First-principles data

In2GeTe4 [I-42m, #121] / r²SCAN+rVV10 / mean In Bader volume: 24.9 Å³ / mean Ge Bader volume: 26.4 Å³ / mean Te Bader volume: 43.5 Å³